First-principles data

* monoclinic Sn₂GeCSi₄O₁₆ in C2, #5: MACE-MPA-0 (machine-learned potential) shear modulus (VRH average) 27.86 GPa, polycrystalline Young's modulus (Hill) 60.45 GPa, max. Γ phonon freq. (computed cell) 1075 cm⁻¹, ΔE_mix vs. C2 SnGeSi₂O₈ and C2 SnCSi₂O₈ -0.184 meV/atom
* monoclinic NiPtGeSi in P2₁/m, #11: SevenNet-l3i5 (machine-learned potential) shear modulus (VRH average) 38.33 GPa, polycrystalline Young's modulus (Hill) 105.6 GPa
* trigonal VNbN₂ in P3m1, #156: PET-OMat-S (machine-learned potential) shear modulus (VRH average) 30.19 GPa, polycrystalline Young's modulus (Hill) 86.53 GPa, second-order elastic constant C11 244.8 GPa, second-order elastic constant C12 188.7 GPa, second-order elastic constant C13 200.3 GPa, second-order elastic constant C33 295.0 GPa
* trigonal AlGaInSb₃ in P3m1, #156: PET-OMat-S (machine-learned potential) shear modulus (VRH average) 22.53 GPa, polycrystalline Young's modulus (Hill) 57.40 GPa, second-order elastic constant C11 75.15 GPa, second-order elastic constant C12 27.26 GPa, second-order elastic constant C13 22.80 GPa, second-order elastic constant C33 84.81 GPa
* orthorhombic Al₅Cu₃Ir in Imm2, #44: PET-OMat-S (machine-learned potential) shear modulus (VRH average) 45.72 GPa, polycrystalline Young's modulus (Hill) 120.5 GPa
* orthorhombic NbTaLu₂O₈ in Immm, #71: MACE-MPA-0 (machine-learned potential) shear modulus (VRH average) 81.92 GPa, polycrystalline Young's modulus (Hill) 213.0 GPa, max. Γ phonon freq. (computed cell) 773.0 cm⁻¹, ν (Hill average) 0.300, speed of sound (longitudinal, polycrystalline) 5.992 km/s, transverse acoustic velocity vT in polycrystalline form 3.203 km/s
* hexagonal Ru₆MoW in P6̄m2, #187: SevenNet-l3i5 (machine-learned potential) shear modulus (VRH average) 76.43 GPa, polycrystalline Young's modulus (Hill) 211.7 GPa, second-order elastic constant C11 402.7 GPa, second-order elastic constant C12 266.7 GPa, second-order elastic constant C13 229.4 GPa, second-order elastic constant C33 500.0 GPa
* triclinic TaYBr₅Cl₃ in P1, #1: PET-OMat-S+D3(BJ) (machine-learned potential) shear modulus (VRH average) 4.73 GPa, polycrystalline Young's modulus (Hill) 12.39 GPa, max. Γ phonon freq. (computed cell) 393.2 cm⁻¹, ΔE_mix vs. P2 YTaCl₈ and P2 YTaBr₈ 3.845 meV/atom, ν (Hill average) 0.311
* PbSi2Ge2C5 in R3m: PET-OMat-S (machine-learned potential) shear modulus (VRH average) 133.2 GPa, polycrystalline Young's modulus (Hill) 309.3 GPa, second-order elastic constant C11 339.9 GPa, second-order elastic constant C12 67.97 GPa, second-order elastic constant C13 35.54 GPa, second-order elastic constant C33 412.2 GPa
* monoclinic Zn₂Mg₃Cd₃S₅Se₃ in Cm, #8: PET-MAD-S 1.6 (machine-learned potential) shear modulus (VRH average) 19.87 GPa, polycrystalline Young's modulus (Hill) 53.42 GPa, max. Γ phonon freq. (computed cell) 363.1 cm⁻¹, ΔE_mix vs. Cm Cd₃Zn₅S₅Se₃ and Cm Cd₃Mg₅S₅Se₃ 7.820 meV/atom
* InAlO3 in R3m: MACE-MPA-0 (machine-learned potential) shear modulus (VRH average) 83.66 GPa, polycrystalline Young's modulus (Hill) 217.0 GPa, second-order elastic constant C11 273.9 GPa, second-order elastic constant C12 142.8 GPa, second-order elastic constant C13 116.7 GPa, second-order elastic constant C33 305.5 GPa
* face-centered cubic Pd: PET-OMAD-S (machine-learned potential) shear modulus (VRH average) 32.33 GPa, polycrystalline Young's modulus (Hill) 92.17 GPa, second-order elastic constant C11 219.8 GPa, second-order elastic constant C12 198.9 GPa, second-order elastic constant C44 65.59 GPa, ν (Hill average) 0.425; vs experiment: shear modulus = 43.6 GPa (fcc), Young's modulus = 121 GPa, C11 = 222.13 GPa (single crystal, 293 K, ultrasonic), C12 = 173 GPa (single crystal, 298 K), C44 = 71.7 GPa (single crystal), Poisson's ratio = 0.39 (296 K, annealed)